[PET-OMat-S (machine-learned potential)] rhombohedral VB3 in R-3m, on the lattice of WB3: lowest zone-center optical phonon frequency (negative if imaginary) = 265.9 1/cm
[MACE-MPA-0 (machine-learned potential)] orthorhombic Nb3Al5 in Fmm2: lowest zone-center optical phonon frequency (negative if imaginary) = 91.93 1/cm
[r2SCAN] B2 TiCo in Pm-3m, +2% biaxial strain in the (110) plane: lowest zone-center optical phonon frequency (negative if imaginary) = 223.4 1/cm
[r2SCAN] hexagonal Pt5In in P-62m: lowest zone-center optical phonon frequency (negative if imaginary) = 53.53 1/cm
[MACE-MPA-0 (machine-learned potential)] rhombohedral Hf3Mg2 in R-3m: lowest zone-center optical phonon frequency (negative if imaginary) = 78.23 1/cm
[optPBE-vdW] tetragonal ZrAlSe in P4/nmm: lowest zone-center optical phonon frequency (negative if imaginary) = 94.49 1/cm
[r²SCAN+rVV10] InSeH in P-1, on the lattice of AuSeH: lowest zone-center optical phonon frequency (negative if imaginary) = -281.7 1/cm
[HISS] hexagonal ZrCuSn in P6_3mc: lowest zone-center optical phonon frequency (negative if imaginary) = 79.36 1/cm
[PET-OMat-S (machine-learned potential)] monoclinic BeCu2BrCl3 in Cm: lowest zone-center optical phonon frequency (negative if imaginary) = 49.10 1/cm
[PET-OMat-S (machine-learned potential)] orthorhombic Ni3S in Cmcm: lowest zone-center optical phonon frequency (negative if imaginary) = 59.91 1/cm
[rev-vdW-DF2] trigonal Mg2In2Se3Te2 in P-3m1: lowest zone-center optical phonon frequency (negative if imaginary) = 25.72 1/cm
[r2SCAN] tetragonal IrNiCu in I4mm, at 2.5 GPa: lowest zone-center optical phonon frequency (negative if imaginary) = 143.2 1/cm